AsBiIn4PSb in Pm, monoclinic by PET-MAD-S 1.6 (machine-learned potential) (remark: without LO-TO splitting) → ω_max(Γ) 298 cm^-1
AlCr2InO8 in P-3m1, trigonal by r2SCAN (remark: without LO-TO splitting) → ω_max(Γ) 1035 cm^-1
Mg5Zr4 in I4/mmm by PBEsol (remark: without LO-TO splitting) → ω_max(Γ) 245 cm^-1
C10HgMn2O10 in P-1, triclinic by rVV10 (remark: without LO-TO splitting) → ω_max(Γ) 2047 cm^-1
C10H4Cl2N4Te4 in P21/c by rVV10 (remark: without LO-TO splitting) → ω_max(Γ) 3112 cm^-1
As3LiO8 in C2/m, monoclinic by MACE-MPA-0 (machine-learned potential) (remark: without LO-TO splitting) → ω_max(Γ) 917 cm^-1
Ca2N4SrTe in Pmn2_1, orthorhombic by PET-MAD-S 1.6 (machine-learned potential) (remark: without LO-TO splitting) → ω_max(Γ) 708 cm^-1
Zr3ZnP in Cmcm by r2SCAN (remark: doubtful: it relaxed to a cell whose proportions differ from the given one's by over 8%; without LO-TO splitting) → ω_max(Γ) 432 cm^-1